Computed values

At the r2SCAN meta-GGA level, an O atom (bonded to 2 In, 1 Ga and 1 Zn; 2.40 Å from the defect) at an O vacancy holding one H (charge +1; as H on metal; the missing O was bonded to 2 In, 1 Ga and 1 Zn; nearest metals Ga at 1.8 Å, Zn at 2.0 Å, In at 2.5 Å, In at 3.1 Å and In at 3.7 Å) in low-density amorphous structure of InGaZnO4 at 5.24 grams per cubic centimetre (remark: such values missed their lab check; a learned potential made the glass) shows a ¹⁷O quadrupolar coupling constant C_Q of 1.67 MHz and an asymmetry parameter of the nuclear quadrupole interaction of 0.28.